Simulation summary

compound; symmetry; case; method; remark; result
AgBiPCl; -; ultrathin sheet, in-plane ε_xx = ε_yy = +2%; MACE-MPA-0 (machine-learned potential); without LO-TO splitting; highest optical phonon frequency at Γ 249 cm⁻¹
tin silicide (Sn₃Si); R3m; -; PET-MAD-S 1.6 (machine-learned potential); -; V/N 31 Å³/atom